| Formula | Space group | Theory | Average volume per atom [Å3/atom] |
|---|---|---|---|
| Nb4C2SiGe | P-6m2 | r2SCAN | 14.1 |
| YPd₂Ga | Pnma | PBEsol | 17.7 |
| Hf₂Nb₂Ta₃TiC₈ | P1 | PBEsol | 11.1 |
| Ru₄NiSi₅ | C2/m | r2SCAN | 12.2 |